Simulation summary

yttrium oxycarbonate (Y2O2(CO3)) (space group Cmcm) was studied in DFT-r2SCAN, where its net magnetic moment μ equals 0.00 μB per atom.

Within DFT-r2SCAN, Li5O2(OH) (space group Cm) is found to have a net magnetic moment μ of 0.00 μB per atom.

Li4CaCdO4 (space group P2/m) was studied in DFT-r2SCAN, where its net magnetic moment μ equals 0.00 μB per atom.

Within r2SCAN+rVV10, gallium(I) bromide (GaBr) (space group Fm-3m) is found to have a net magnetic moment μ of 0.00 μB per atom.